DFT results

aniline adsorbed on hydroxylated monoclinic HfO2(-111), with 2.3 terminal OH and 2.3 bridging OH per nm², coverage 0.76 per nm², intact | RPA+rSE@PBEsol//r²SCAN+rVV10 (remark: not checked against measurements) | E_slab+ads − E_slab − E_ads,free: -1.76 eV
BuSH adsorbed on bare monoclinic WO3(001), coverage 0.92 per nm², intact | r²SCAN+rVV10 (remark: not checked against measurements) | E_slab+ads − E_slab − E_ads,free: -1.25 eV
Ti(OMe)4 adsorbed on TiN(111), with a full layer of NH in the places of the next N, coverage 1.08 per nm², intact | r²SCAN+rVV10 (remark: not checked against measurements; an idealized termination; counts from the monomer, though the vapour can be largely dimers) | E_slab+ads − E_slab − E_ads,free: -0.70 eV
SiH4(ads) on CoSi2(111) (Si-term., 3.6 CO/nm² preadsorbed), 1.12 nm² cell | RPBE//rev-vdW-DF2 (remark: the same calculation in rev-vdW-DF2 missed its lab check on clean surfaces) | chemisorption or physisorption energy (negative if bound): 0.12 eV | adsorption energy relative to that on the clean surface (positive = destabilized): 0.02 eV